First-principles data

| Compound | Symmetry | Theory | Result |
|---|---|---|---|
| LaPtAuGa2 | P4/nmm | DFT-r2SCAN | reflectivity (450 nm) 44 %; reflectivity (550 nm) 57 %; reflectivity (633 nm) 60 %; reflectivity (650 nm) 60 % |
| orthorhombic TaV<sub>5</sub>S<sub>2</sub> | Immm, #71 | DFT-r2SCAN | interband ε<sub>2</sub> at 0.5 eV 72; interband ε<sub>2</sub> at 0.75 eV 51; interband ε<sub>2</sub> at 1 eV 42; interband ε<sub>2</sub> at 1.25 eV 38; interband ε<sub>2</sub> at 1.5 eV 30; interband ε<sub>2</sub> at 2 eV 25 |